DFT results

When Ru on Si's site in 4H-SiC (space group P63mc) (4H polytype, charge +1, spin 1/2, on the hexagonal site of Si, about C1 symmetry) is calculated with PBEsol on HSE06 geometries (remark: sensitive to the k-mesh), the net spin on all the C atoms is 0.27 electrons, the net spin on all the Ru atoms is 0.56 electrons and the net spin on all the Si atoms is 0.17 electrons.